Simulation summary

Compound & System & Functional & Remark & Result \\
\hline
a free-standing (011) film of 8 cation layers cut from polar orthorhombic (Pca21) ZrO2 & polar axis c, with 3 NH3 taken up on each face per 38 Å² cell & r2SCAN+rVV10 & not checked against measurements; it may have no barrier to the lower form; only metastable & spacing between cation layers 1 and 2 (counted from the polarization's positive face) 1.520 Å; spacing between cation layers 2 and 3 (counted from the polarization's positive face) 1.947 Å; spacing between cation layers 3 and 4 (counted from the polarization's positive face) 1.753 Å; spacing between cation layers 4 and 5 (counted from the polarization's positive face) 1.856 Å; spacing between cation layers 5 and 6 (counted from the polarization's positive face) 1.755 Å; spacing between cation layers 6 and 7 (counted from the polarization's positive face) 1.850 Å \\
freestanding HfO$_{2}$ membrane with (100) faces and 5 cation layers, derived from the antipolar orthorhombic Pbca polymorph & indexed on a 10.0 × 5.2 × 5.0 Å cell, bare & r2SCAN+rVV10 & not checked against measurements & spacing between cation layers 1 and 2 (counted from the face with the higher vacuum level) 2.248 Å; spacing between cation layers 2 and 3 (counted from the face with the higher vacuum level) 2.693 Å; spacing between cation layers 3 and 4 (counted from the face with the higher vacuum level) 2.275 Å; spacing between cation layers 4 and 5 (counted from the face with the higher vacuum level) 2.827 Å \\
a free-standing (010) film of 3 cation layers cut from θ (C2/m) Al2O3 & indexed on a 11.8 × 2.9 × 5.6 Å cell, bare & r2SCAN+rVV10 & not checked against measurements; the film left that phase as it relaxed, and what it became depends on the search & spacing between cation layers 1 and 2 (counted from the surface, mean of both faces) 1.484 Å \\
a free-standing (11-20) film of 10 cation layers cut from wurtzite (P63mc) GaN & with 1 HCl taken up on each face per 29 Å² cell & r2SCAN+rVV10 & not checked against measurements & spacing between cation layers 1 and 2 (counted from the surface, mean of both faces) 1.493 Å; spacing between cation layers 2 and 3 (counted from the surface, mean of both faces) 1.610 Å; spacing between cation layers 3 and 4 (counted from the surface, mean of both faces) 1.587 Å; spacing between cation layers 4 and 5 (counted from the surface, mean of both faces) 1.591 Å; spacing between cation layers 5 and 6 (counted from the surface, mean of both faces) 1.592 Å \\
unsupported (100) slab of rutile TiO$_{2}$ (space group P42/mnm) containing 6 cation layers & in-plane lattice relaxed, with areas as cut, bare & r2SCAN+rVV10 & not checked against measurements & spacing between cation layers 1 and 2 (counted from the surface, mean of both faces) 2.214 Å; spacing between cation layers 2 and 3 (counted from the surface, mean of both faces) 2.318 Å; spacing between cation layers 3 and 4 (counted from the surface, mean of both faces) 2.240 Å \\
a free-standing (100) film of 6 cation layers cut from polar orthorhombic (Pca21) Hf0.5Zr0.5O2 & polar axis c, Hf and Zr in alternate planes, with 4 H2O taken up on each face per 26 Å² cell & r2SCAN+rVV10 & not checked against measurements & spacing between cation layers 1 and 2 (counted from the polarization's positive face) 2.625 Å; spacing between cation layers 2 and 3 (counted from the polarization's positive face) 2.622 Å; spacing between cation layers 3 and 4 (counted from the polarization's positive face) 2.623 Å; spacing between cation layers 4 and 5 (counted from the polarization's positive face) 2.622 Å; spacing between cation layers 5 and 6 (counted from the polarization's positive face) 2.627 Å \\
a free-standing (0001) film of 10 cation layers cut from wurtzite (P63mc) AlN & 2×2 cell, with 3 × (OH⁻ added on the positive face and H⁺ added on the negative face) per 33 Å² cell & r2SCAN+rVV10 & not checked against measurements & spacing between cation layers 1 and 2 (counted from the polarization's positive face) 2.698 Å; spacing between cation layers 2 and 3 (counted from the polarization's positive face) 2.490 Å; spacing between cation layers 3 and 4 (counted from the polarization's positive face) 2.495 Å; spacing between cation layers 4 and 5 (counted from the polarization's positive face) 2.495 Å; spacing between cation layers 5 and 6 (counted from the polarization's positive face) 2.494 Å; spacing between cation layers 6 and 7 (counted from the polarization's positive face) 2.495 Å \\